First-principles data

CaCoF6 (space group R-3m, rhombohedral) by DFT-PBEsol (remark: doubtful) → lowest zone-center optical phonon frequency (negative if imaginary) -39.37 cm-1
KYNiCl6 (space group P312) by DFT-PBEsol → lowest zone-center optical phonon frequency (negative if imaginary) 45.50 cm-1
Co2FeMnNi (space group Fmm2, orthorhombic) by SevenNet-0 (machine-learned potential) (remark: doubtful: it relaxed to a cell whose proportions differ from the given one's by over 8%) → lowest zone-center optical phonon frequency (negative if imaginary) -100.8 cm-1
Co4CuTi3 (space group R-3m, rhombohedral) by DFT-PBEsol → lowest zone-center optical phonon frequency (negative if imaginary) 135.2 cm-1
C2H6N4Se2 (space group P21/c, monoclinic), external pressure of 4.5 GPa by HSE06+D3 → lowest zone-center optical phonon frequency (negative if imaginary) 69.84 cm-1
Co3IrZr2 (space group R-3m, rhombohedral) by PET-OMat-S (machine-learned potential) → lowest zone-center optical phonon frequency (negative if imaginary) 70.52 cm-1
AlPSeZn (space group R3m, rhombohedral) by optPBE-vdW → lowest zone-center optical phonon frequency (negative if imaginary) 79.01 cm-1
enstatite (MgO3Si), +1.5% shear, axes [010] and [001] by DFT-r2SCAN → lowest zone-center optical phonon frequency (negative if imaginary) 83.64 cm-1
AgBiCsRb (space group Amm2, orthorhombic) by DFT-PBEsol → lowest zone-center optical phonon frequency (negative if imaginary) 24.36 cm-1
Ga2InNSb2 (space group Cm, monoclinic) by PET-OMat-S (machine-learned potential) → lowest zone-center optical phonon frequency (negative if imaginary) 44.76 cm-1
NbPt2Ta3W2 (space group Pmm2, orthorhombic) by MACE-MPA-0 (machine-learned potential) → lowest zone-center optical phonon frequency (negative if imaginary) 62.03 cm-1
AsCs2PSr2 (space group P4mm, tetragonal) by DFT-PBEsol → lowest zone-center optical phonon frequency (negative if imaginary) 32.22 cm-1
C8H6Se2 (space group P21/c) by rVV10 → lowest zone-center optical phonon frequency (negative if imaginary) 32.07 cm-1
KNp2S6 (space group Immm, orthorhombic) by SevenNet-l3i5 (machine-learned potential) → lowest zone-center optical phonon frequency (negative if imaginary) 49.34 cm-1
AgNi2SbTe4 (space group I-42m, tetragonal) by SevenNet-l3i5 (machine-learned potential) → lowest zone-center optical phonon frequency (negative if imaginary) 27.51 cm-1
TiS2, sheet, +2% biaxial strain in its plane by GFN1-xTB (tight binding) → lowest zone-center optical phonon frequency (negative if imaginary) 182.2 cm-1
In4PSb3 (space group I222) by PET-OMat-S (machine-learned potential) → lowest zone-center optical phonon frequency (negative if imaginary) 18.43 cm-1
B2PbS4 (space group I422, tetragonal) by DFT-PBEsol → lowest zone-center optical phonon frequency (negative if imaginary) 41.07 cm-1
Ag3Cl5 (space group C2/m, monoclinic) by PET-OMat-S (machine-learned potential) (remark: doubtful: it relaxed to a cell whose proportions differ from the given one's by over 8%) → lowest zone-center optical phonon frequency (negative if imaginary) 35.00 cm-1
CGe (space group P63/mmc, hexagonal), uniaxial strain ∥ [0001]: -1.2% by vdW-DF2 → lowest zone-center optical phonon frequency (negative if imaginary) 37.60 cm-1
Al6CoNi (space group P-6m2, hexagonal) by EAM (force field) → lowest zone-center optical phonon frequency (negative if imaginary) 25.70 cm-1
OSc3Ti (space group Pm-3m, cubic) by DFT-HSE06 (remark: not the ground state) → lowest zone-center optical phonon frequency (negative if imaginary) 204.6 cm-1
Pt6NiBi (space group P4/mmm) by DFT-HSE06 (remark: doubtful: the run may have ended in a false, metastable or unconverged electronic or spin state) → lowest zone-center optical phonon frequency (negative if imaginary) -163.2 cm-1
Co3PdPt2 (space group Amm2, orthorhombic) by EAM (force field) → lowest zone-center optical phonon frequency (negative if imaginary) 56.33 cm-1